| crystal | space group | system | theory | result |
|---|---|---|---|---|
| BScN2 | #115 | - | LDA | me* 0.66 m0 |
| L21 Co2MnGa | - | uniaxially strained by +0.75% along [110] | PBE | mean atomic volume 12 Å³ per atom |
| TiSiN2O | Cm | - | PBE | ⟨dNN⟩ (Ti site, 4-fold coordination) 1.930 Å |
| W12Pt2AgAl | #10 | - | EAM (force field) | min. optical phonon freq. at Γ (imag. as negative) 87.80 1/cm |